Simulation summary

According to HSE, substitutional tungsten (W_Ga) with additional hydrogen near the a-HfO2/a-InGaZnO4 heterointerface (at a depth of 6.1 Å in amorphous InGaZnO4 from interface 1) (remark: one site in one model; this method missed its lab check) has an isotropic W-183 hyperfine coupling of the atom with the most spin (charge state +3) of -113.9 MHz.